First-principles data

formula  space group  functional  result  expt.
NiAuS2  #13  PBEsol  theoretical density 8.089 g cm⁻³; mean distance to the closest neighbouring atom 2.267 Å; lattice constant a 6.777 Å; cell length b 3.356 Å; c-axis length 5.815 Å; angle between the a and c axes of the conventional cell 96.84 degrees  -
spinel Ni2CoO4  #227  r2SCAN  theoretical density 5.908 g cm⁻³; mean distance to the closest neighbouring atom 1.918 Å; lattice constant a 8.145 Å; average distance from the Ni site to its 6 nearest neighbors 1.960 Å  -
HgSn4Se2Te3  #160  r2SCAN  theoretical density 6.848 g cm⁻³; mean distance to the closest neighbouring atom 3.021 Å; lattice constant a 4.393 Å; c-axis length 52.93 Å; average distance from the Hg site to its 6 nearest neighbors 3.048 Å  -
In5CuNi4  #156  r2SCAN  theoretical density 8.557 g cm⁻³; mean distance to the closest neighbouring atom 2.592 Å; lattice constant a 3.151 Å; c-axis length 19.68 Å; average distance from the Ni site to its 12 nearest neighbors 2.878 Å  -
Cr10W  #12  r2SCAN  theoretical density 9.006 g cm⁻³; mean distance to the closest neighbouring atom 2.453 Å; lattice constant a 9.054 Å; cell length b 2.874 Å; c-axis length 10.34 Å; angle between the a and c axes of the conventional cell 105.2 degrees  -
Ga2AlTi6N3  #15  r2SCAN  theoretical density 5.276 g cm⁻³; mean distance to the closest neighbouring atom 2.256 Å; lattice constant a 5.168 Å; cell length b 8.954 Å; c-axis length 13.60 Å; angle between the a and c axes of the conventional cell 97.25 degrees  -
Ga3B4N4P3  #160  r2SCAN+rVV10  theoretical density 4.230 g cm⁻³; mean distance to the closest neighbouring atom 1.812 Å; lattice constant a 2.975 Å; c-axis length 61.66 Å; d_avg (Ga site to first-shell neighbours) 1.905 Å  -
Ir2CoPdSi2  P3m1  r2SCAN  theoretical density 12.74 g cm⁻³; mean distance to the closest neighbouring atom 2.439 Å; lattice constant a 4.038 Å; c-axis length 11.18 Å; d_avg (Pd site to first-shell neighbours) 2.759 Å  -
Cu4AgRh3  #10  PBEsol  theoretical density 10.77 g cm⁻³; mean distance to the closest neighbouring atom 2.562 Å; lattice constant a 5.361 Å; cell length b 2.675 Å; c-axis length 7.211 Å; angle between the a and c axes of the conventional cell 90.63 degrees  -
NiSe2  #164  r2SCAN+rVV10  theoretical density 6.606 g cm⁻³; mean distance to the closest neighbouring atom 2.382 Å; lattice constant a 3.543 Å; c-axis length 5.010 Å; shortest distance between nickel and a neighbouring atom 2.382 Å  NiSe2 (penroseite, Pa-3): density 6.7 g/cm³ (from X-ray cell)
Al8Cu  #139  r2SCAN  theoretical density 3.356 g cm⁻³; mean distance to the closest neighbouring atom 2.743 Å; lattice constant a 8.380 Å; c-axis length 3.937 Å; average distance from the Cu site to its 12 nearest neighbors 2.756 Å  -
PbSi6C3Ge4  #160  r2SCAN  theoretical density 4.750 g cm⁻³; mean distance to the closest neighbouring atom 2.112 Å; lattice constant a 3.663 Å; c-axis length 63.38 Å; average distance from the Pb site to its 3 nearest neighbors 2.284 Å  -
matlockite-type BaFI  #129  PBEsol  theoretical density 5.651 g cm⁻³; mean distance to the closest neighbouring atom 2.957 Å; lattice constant a 4.596 Å; c-axis length 7.882 Å; average distance from the I site to its 9 nearest neighbors 3.593 Å  a = 4.654, c = 7.962 Å (PbFCl type, single crystal, X-ray diffraction); BaFI (P4/nmm): density 5.45 g/cm³ (Eu-doped)
ZrZnO3  #161  PBEsol  theoretical density 5.851 g cm⁻³; mean distance to the closest neighbouring atom 2.012 Å; lattice constant a 5.293 Å; c-axis length 14.36 Å; average distance from the Zr site to its 3 nearest neighbors 2.050 Å  -
C22I14  C2/m  r2SCAN+D3(BJ)  theoretical density 3.867 g cm⁻³; mean distance to the closest neighbouring atom 1.650 Å; lattice constant a 15.26 Å; cell length b 10.00 Å; c-axis length 11.86 Å; angle between the a and c axes of the conventional cell 104.4 degrees  -
ordered BeSiP1.5Sb0.5  #5  r2SCAN  theoretical density 3.256 g cm⁻³; mean distance to the closest neighbouring atom 2.229 Å; lattice constant a 11.74 Å; cell length b 5.286 Å; c-axis length 5.297 Å; angle between the a and c axes of the conventional cell 116.3 degrees  -